Simulation summary

crystal	space group	case	functional	result
beta-Ga2O3	C2/m	Cl on O's site next to Zr on Ga's site	DFT (r2SCAN)	binding energy (positive if they attract) (Cl_O(+1) + Zr_Ga(+1) → Cl_O–Zr_Ga(+2)) -0.71 eV
Co<sub>3</sub>Ge<sub>2</sub> (01-12) surface	R-3m, No. 166	outermost layer Co, subsurface Ge	DFT (r2SCAN)	work function 4.63 eV
HgInAsSe	R3m	-	r2SCAN+rVV10	volume 28.5 Å³/atom
AgCu3F9	P21/m	(001) surface, ending in Ag over 2 F	DFT (r2SCAN)	work function 6.77 eV